HSE06-D3(BJ)//r²SCAN+rVV10 predicts that the reaction O-H* + Nb(NtBu)(NEt2)3 → O-Nb(NtBu)(NEt2)2* + HNEt2 (first ligand exchange) on OH-terminated α-cristobalite SiO$_2$(101) with 4.9 OH nm⁻² as single silanols (1.63 nm² cell) (remark: r2SCAN+rVV10 missed its lab check on barriers; no saddle was found; the barrier from the intact adsorbed state is unknown) has an overall barrier (largest rise from any state to a later one, desorption included) of 0.29 eV.